DFT results

r²SCAN+rVV10 gives a free-standing (-101) film of 8 cation layers cut from monoclinic (P21/c) Hf0.5Zr0.5O2 (Hf and Zr in alternate planes, with 1 × (O replaced by NH) on each face per 35 Å² cell) (remark: not checked against measurements; sensitive to the arrangement of H) a magnitude of the difference between its faces' vacuum levels of 0.01 eV and a change in ionisation energy from the bare film (from the bulk band edge, mean of both faces) of -0.35 eV. LDA on r²SCAN+rVV10 geometries predicts that free-standing α-Al2O3 in the corundum structure (R-3c, (0001) slab, thickness = 8 cation layers) (indexed with a = 4.8 Å, b = 4.8 Å, c = 13.0 Å, coverage of 2 HF per 20 Å² on each surface) (remark: not checked against measurements; sensitive to the arrangement of H) has a magnitude of the difference between its faces' vacuum levels of 1.51 eV. r²SCAN+rVV10 predicts that an m-HfO2 (001) slab in vacuum (P21/c, 6 cation layers) (NH groups replacing surface oxygen one for one, 2 per 26 Å² on each face) (remark: not checked against measurements; sensitive to the arrangement of H) has a magnitude of the difference between its faces' vacuum levels of 0.00 eV and a change in ionisation energy from the bare film (from the bulk band edge, mean of both faces) of -1.95 eV. r²SCAN on r²SCAN+rVV10 geometries predicts that a free-standing (01-11) film of 6 cation layers cut from hexagonal (P-3m1) La2O3 (indexed on a 3.9 × 3.9 × 6.1 Å cell, 2×1 cell, with 3 H2O taken up on each face per 55 Å² cell) (remark: not checked against measurements; sensitive to the arrangement of H) has a magnitude of the difference between its faces' vacuum levels of 0.00 eV. PBEsol on r²SCAN+rVV10 geometries predicts that a slab model of the tetragonal ZrO2 (001) surface (P42/nmc, free-standing, 2 cation layers) (indexed with a = 3.6 Å, b = 3.6 Å, c = 5.2 Å, coverage of 2 H2O per 26 Å² on each surface) (remark: not checked against measurements; the film left that phase as it relaxed, and what it became depends on the search; sensitive to the arrangement of H) has a magnitude of the difference between its faces' vacuum levels of 0.00 eV. r²SCAN+rVV10 gives a free-standing (100) film of 8 cation layers cut from rock salt (Fm-3m) MgO (2×2 cell, with 2 HCl taken up on each face per 35 Å² cell) (remark: not checked against measurements; sensitive to the arrangement of H) a magnitude of the difference between its faces' vacuum levels of 1.64 eV and a change in ionisation energy from the bare film (from the bulk band edge, mean of both faces) of 3.46 eV. r²SCAN on r²SCAN+rVV10 geometries predicts that the 4-cation-layer unsupported (101) slab of anatase TiO2 (space group I41/amd) (2×1 supercell, 1 H2O adsorbed on each surface per 39 Å² cell) (remark: not checked against measurements; sensitive to the arrangement of H) has a magnitude of the difference between its faces' vacuum levels of 0.00 eV.